Simulation summary

At the HSE06 level, a (100)-oriented surface of monoclinic Ir₃Y (C2/m) (film thickness 4.3 Å) (remark: doubtful: it includes the strain energy of another functional's geometry) shows an E_surf of 2.16 J/m2.